Computed values

We ran PBE on Fe2Co3Ni3 in Pmmm and found that its distance from Fe to its farthest first-shell neighbor is 2.511 Å.

We ran PBE on Fe$_{3}$HgNi$_{4}$ in Pmmm and found that its distance from Fe to its farthest first-shell neighbor is 2.748 Å.